{"compound": "PbZnSSe", "space_group": "P2/m", "method": "r2SCAN", "formation energy per atom [eV/atom]": -0.42}
{"compound": "NbFe₂", "space_group": "Fd-3m", "method": "WC", "density of states N(E) averaged over approximately E_F ± 0.2 eV [states/eV per atom]": 1.431, "spin polarization near E_F [%]": -16.66, "maximum site-projected spin moment [μB]": 1.646}
{"compound": "PbTa₂O₂F₈", "space_group": "P-1", "system": "on the lattice of PbV2O2F8", "method": "PBEsol", "calculated E_gap [eV]": 4.07}
{"compound": "SrZn₄Sb₄", "space_group": "I4/m", "method": "PBEsol", "density of states N(E) averaged over approximately E_F ± 0.2 eV [states/eV per atom]": 0.404}
{"compound": "GaAlSTeSe", "space_group": "P1", "system": "-1% biaxial strain in the (100) plane", "method": "r2SCAN", "onset energy of strong light absorption (abs. coeff. 10/μm) [eV]": 2.914, "reflectance at 589 nm [%]": 23.40, "real refractive index (589 nm)": 2.874, "imaginary refractive index (589 nm)": 0.000, "real refractive index (193 nm)": 1.992, "imaginary refractive index (193 nm)": 2.216}
{"compound": "AlTa₄W₅", "space_group": "P4/mmm", "method": "PET-OMAD-S (machine-learned potential)", "polycrystalline shear modulus in the Voigt-Reuss-Hill approximation [GPa]": 71.79, "Young's modulus E in the Hill approximation [GPa]": 195.0, "C11 [GPa]": 305.8, "C12 [GPa]": 199.0, "C13 [GPa]": 175.2, "C33 [GPa]": 355.4}
{"compound": "LuAsSb", "space_group": "P4/nmm", "method": "SevenNet-0 (machine-learned potential)", "remark": "without LO-TO splitting", "ω_max(Γ) [1/cm]": 139}
{"compound": "ordered Hf₀.₅Ti₀.₅Ag₅", "space_group": "I4/mmm", "system": "-1% uniaxial strain along [001]", "method": "BEEF-vdW", "calculated E_gap [eV]": 0.00}
{"compound": "Ti2Rh2Co2ZnAl", "space_group": "Fmm2", "method": "SevenNet-l3i5 (machine-learned potential)", "V/N [A^3/atom]": 13.5}
{"compound": "PbIn₂SnO₆", "space_group": "R-3", "method": "PBEsol", "formation energy per atom [eV/atom]": -1.54}
{"compound": "MgMnCoPt", "space_group": "F-43m", "method": "r2SCAN", "density of states N(E) averaged over approximately E_F ± 0.4 eV [states/eV per atom]": 0.739, "spin polarization near E_F [%]": -47.25, "maximum site-projected spin moment [μB]": 3.795}
{"compound": "CoSnBr6", "space_group": "R-3", "method": "r2SCAN", "C44 [GPa]": 21.98, "maximum site-projected spin moment [μB]": 2.560, "Poisson's ratio (Voigt–Reuss–Hill average)": 0.240, "isotropic aggregate V_P [km/s]": 3.247, "shear sound speed (polycrystalline) [km/s]": 1.899, "Debye temperature from elastic constants [K]": 207.4}